Task: estimate the r²SCAN result for a Ge dangling bond (backed by three Ge) with added F near the interface of HfO2 on Ge(001) (0.6 Å into the Ge from interface 2, the lower (001) face of Ge against HfO2) (remark: one site in one model; the site was built around H, so may be tight; a lower structure may be missing; the passivant also bonds to other atoms; not checked against measurements).
Answer: binding energy (positive if bound) relative to a free F atom (charge 0 before and after) 5.03 eV, binding energy (positive if bound) relative to a free F atom (Fermi level at the VBM of Ge) 4.79 eV, binding energy (positive if bound) relative to a free F atom (Fermi level at mid-gap of Ge) 4.66 eV and binding energy (positive if bound) relative to a free F atom (Fermi level at the CBM of Ge) 4.53 eV

Q: What does r²SCAN give for a hydroxyl's O at interstitial H (charge -1; with two electrons trapped on metals) in amorphous InGaZnO_x (In/Ga/Zn molar ratio 5/1/6) (remark: such values missed their lab check; a learned potential made the glass; most sites may ionize in a larger cell; some sites aren't minima in HSE06; most sites include a lasting rearrangement of the glass; most sites are probably less stable than at charge +1)?
A: The size of the quadrupole coupling C_Q of ¹⁷O (mean over the 4 sites where it's bonded to 1 In and 2 Zn) is 5.07 MHz.

Q: What does PBEsol on r2SCAN+rVV10 geometries give for a ferroelectric o-phase (Pca21) ZrO$_2$ (001) layer between two grounded Ir (111) contacts (single-domain slab with 8 cation planes, fcc iridium strained to fit it, atomically abrupt interfaces, polarization measured from the cubic fluorite structure) (remark: not checked against measurements; the electrode is strained by up to 6.2%)?
A: The out-of-plane electric field in the film (negative if it opposes the polarization) is -1.5 MV/cm.

Q: What does r2SCAN-D4//ωB97X-D3(BJ) give for the gas-phase ion-pair formation e⁻ + SnCl3(NSi2H6) → SnCl2(NSi2H6)⁺ + Cl⁻ + e⁻ (remark: not checked against measurements)?
A: The thermochemical threshold energy at 0 K is 7.97 eV.

Q: What does HSE06 on r2SCAN geometries give for a Ga atom (neighbours O at 1.93, 1.94, 1.99 and 2.09 Å; nearest metal Zn at 2.90 Å; 1.97 Å from the defect) with the most spin in its sphere at an O vacancy (charge +1; the missing O was bonded to 1 In, 1 Ga and 1 Zn; nearest metals Ga at 2.0 Å, Zn at 2.0 Å, In at 2.9 Å, Ga at 3.1 Å and Ga at 3.2 Å) in amorphous InGaZnO_x (In/Ga/Zn molar ratio 1/2/1) (remark: a learned potential made the glass; this form is never the stable one in HSE06)?
A: The net s spin on the atom (in its PAW sphere) is 0.099 electrons, the net p spin on the atom (in its PAW sphere) is 0.104 electrons and the net d spin on the atom (in its PAW sphere) is 0.010 electrons.

Q: What does r2SCAN+rVV10 give for an m-Hf$_{0.5}$Zr$_{0.5}$O$_2$ (110) slab in vacuum (P21/c, 8 cation layers) (Hf/Zr/Hf/Zr plane sequence, 1 substitutional NH on O sites per side per 38 Å² cell) (remark: not checked against measurements; sensitive to the arrangement of H)?
A: The spacing between cation layers 7 and 8 (counted from the face with the higher vacuum level) is 1.289 Å.

Task: estimate the r2SCAN+rVV10 result for one CO2 molecule in SiO$_2$ (amorphous, Si:OH = 6:1, model formula Si$_{36}$O$_{75}$H$_6$) (at rest in the lowest-energy site of one cell, centered 2.77 Å from the nearest atom of the pristine glass, shortest contact O–H 2.69 Å) (remark: the glass is a bond-switching model).
Answer: Bader charge of the molecule -0.03 e, longest bond length in the molecule 1.170 Å, largest displacement of an atom of the glass 0.13 Å and strain energy of the glass 0.04 eV

Task: estimate the RPBE//rev-vdW-DF2 result for CH$_3$CH$_2$CH$_3$* → CH$_3$CH$_2$CH$_2$* + H* on Ni/Si-terminated NiSi(111) (remark: not checked against measurements).
Answer: reaction energy (each species adsorbed separately) -0.74 eV

Q: What does HSE06 on r2SCAN geometries give for an O atom (bonded to 3 Ga; 2.83 Å from the defect) at an O vacancy holding one H (charge +1; as H on metal; the missing O was bonded to 2 Ga and 1 Zn; nearest metals Ga at 1.9 Å, Zn at 2.4 Å, Ga at 2.9 Å, Ga at 3.0 Å and In at 3.5 Å) in amorphous InGaZnO4 (remark: such values missed their lab check; a learned potential made the glass)?
A: The quadrupole coupling C_Q of ¹⁷O is 4.83 MHz.

Task: estimate the r²SCAN result for the Mn-doped Σ9 (114)[1$\bar{1}$0] symmetric tilt grain boundary in bcc Mo (Mo-site substitution, solute areal density 2.37 nm⁻²).
Answer: shortest Mn-Mo distance 2.45 Å, Bader charge of the Mn solute -0.18 e and expansion normal to the boundary, relative to the clean one -0.12 Å

Q: What does B3LYP-D4/C-PCM give for the transition state in the aqueous cleavage of the Si-N bond of Si(NH2)-NH at a corner of the cage Si4(NH)6, whose other corners bear H (a cluster model of silicon nitride) by H3PO4 (3 further explicit waters, etchant at 1 mol/L, direct path with no adduct; at this point: Si-O forms and Si-N breaks)?
A: The Si-N distance (bond to the leaving group) is 1.917 Å, the magnitude of the imaginary frequency is 74 cm-1, the Si-O distance (forming bond) is 2.502 Å and the angle between the forming bond and the bond to the leaving group is 176 degrees.

Q: What does r2SCAN+rVV10//rev-vdW-DF2 give for CCHCHCHC(ads) → CHCHCHC(ads) + C(ads) on θ-CuAl$_2$(001) with Al termination (remark: not checked against measurements)?
A: The reaction energy (each species adsorbed separately) is 0.66 eV.

Q: What does r2SCAN+rVV10//rev-vdW-DF2 give for solid Pd(C10H5F7NO)2 (C10H5F7NO has SMILES [O-]C(=Cc1ccccn1)C(F)(F)C(F)(F)C(F)(F)F) (P21/c phase, molecular solid, 2 formula units in each primitive cell) (remark: the same calculation in rev-vdW-DF2 missed its lab check on differences between like compounds)?
A: The static sublimation energy (no vibrations) is 185.7 kJ/mol and the sublimation enthalpy at 298 K (estimated as the static energy minus 2RT) is 180.7 kJ/mol.

Task: estimate the r2SCAN+rVV10 result for the band of the antisymmetric C-H stretch of CH3 bonded to N (the higher in wavenumber of 2 such; 4 modes per cell) at the reacting site before the step O-H* + O-Hf(C5H5)(NMe2)2* → (O)2Hf(C5H5)(NMe2)* + HNMe2 (earlier: HfCp(NMe2)3 binds at O-H and loses NMe2 as HNMe2) on amorphous SiO2 with 4.1 OH per nm² (1.5 nm² cell) (remark: such values missed their lab check in r2SCAN+rVV10; one small patch, and a learned potential made the glass).
Answer: harmonic wavenumber (intensity-weighted mean) 3064 cm-1, anharmonic wavenumber (Morse estimate) 2931 cm-1 and harmonic wavenumber with D in place of H 2268 cm-1

Task: estimate the HSE06 on r2SCAN+rVV10 geometries result for P21/c Hf$_{0.5}$Zr$_{0.5}$O$_2$ co-doped with 6.25% Al and 3.12% Ge on the cation sublattice, charge-compensated by vacancies on 1.56% of O sites (fully relaxed Zr$_{15}$Hf$_{14}$Al$_2$GeO$_{63}$ supercell, one special quasi-random structure) (remark: not checked against measurements).
Answer: calculated band gap (counting any defect levels) 5.12 eV

Q: What does scalar-relativistic PBE0 give for an isolated pair of neutral N and Ni atoms (lowest electronic state found, classical scattering by the repulsive part of the potential, by centre-of-mass energy) (remark: not checked against measurements)?
A: The momentum-transfer cross section (at 100 eV) is 1.89 Å², the momentum-transfer cross section (at 300 eV) is 1.11 Å², the momentum-transfer cross section (at 1000 eV) is 0.557 Å² and the momentum-transfer cross section (at 3000 eV) is 0.237 Å².

Q: What does r²SCAN give for the fcc Ir(111) / 3.5 C atoms per nm² / fcc Ir(111) junction (listed from the bottom up, close-packed rows parallel, the two leads aligned) (remark: this method missed its lab check; an idealized interface)?
A: The work of separation (at the weakest cut) is 4.46 J/m².

Task: estimate the PBEsol ΔSCF on r2SCAN+rVV10 geometries result for an I atom (bonded to Hf, and to Ru of the surface) of intact adsorbed HfI4 on Ru(0001)-(2×2) with 0.25 ML of O in hcp sites (adsorbed at an areal density of 0.99/nm²) (remark: its lab check passed, but had no case like this; partly dissociated, with a bond stretched by over 18%; a bond of the surface opens).
Answer: core-level I 3d5/2 binding energy (from the Fermi level, calibrated to one measured line) 619.57 eV

Q: What does r2SCAN+rVV10 give for (In, Cl) co-doped anatase TiO$_2$ (2 In_Ti + 2 Cl_O in 8 f.u.) (most stable of the configurations tested, unstressed, monoclinic Cm) (remark: not checked against measurements; the anatase cell is probably only metastable)?
A: The effective coordination number of In is 4.7, the largest displacement of In from its ideal site is 0.62 Å, the largest displacement of O from its ideal site is 0.42 Å and the largest displacement of Cl from its ideal site is 0.59 Å.

Q: What does r2SCAN on HSE06 geometries give for a vacant Al site in θ-Al$_2$O$_3$ (space group C2/m) (charge +2, spin 3/2, on the Al site with 4 O at a mean 1.77 Å, about C1 symmetry, nucleus: O with 3 Al at 1.80 to 1.96 Å, 2.98 Å from the atom with the most spin) (remark: a lower, rearranged state exists; the state is in doubt; the ground state is unsure; in a test radical the isotropic part was over 25% off the all-electron value)?
A: The isotropic ¹⁷O hyperfine coupling a is -21.4 MHz and the axial ¹⁷O hyperfine coupling b (A∥ = a + 2b) is -25.3 MHz.

Q: What does HSE06 + Boltzmann transport with a constant mean free path give for CsCl-type CaTl (space group Pm-3m) (r2SCAN structure) (remark: the same calculation in r2SCAN missed its lab check)?
A: The ordinary weak-field Hall coefficient at 295 K (negative if electron-like) is 0.070 ×10⁻¹⁰ m³/C.

Q: What does r2SCAN+rVV10 give for the 180° domain wall on (110) in polar orthorhombic (Pca21) ZrO2 (with the tetragonal pattern kept and the polar layers in register) (remark: not checked against measurements)?
A: The calculated band gap (of a single domain, on the supercell's k-mesh) is 4.44 eV, the calculated band gap (with the walls, on the supercell's k-mesh) is 4.45 eV, the valence band edge relative to a single domain's is 0.01 eV and the conduction band edge relative to a single domain's is 0.02 eV.

Q: What does unimolecular rate theory on PBE0-D3(BJ) give for gaseous AlF (10 Pa in 100 Pa of N2) (remark: the same calculation in ωB97M-V missed its lab check on main-group rates)?
A: The log10 of an upper bound on the total one-step unimolecular decomposition rate in s⁻¹ (100 °C) is -83.4, the log10 of an upper bound on the total one-step unimolecular decomposition rate in s⁻¹ (200 °C) is -64.4, the log10 of an upper bound on the total one-step unimolecular decomposition rate in s⁻¹ (300 °C) is -52.0 and the log10 of an upper bound on the total one-step unimolecular decomposition rate in s⁻¹ (400 °C) is -43.2.

Task: estimate the r2SCAN-D4//ωB97X-D3(BJ) result for the gas-phase dissociation SH(NEt2) → S(NEt2) + H (remark: not checked against measurements).
Answer: bond dissociation energy at 0 K 2.75 eV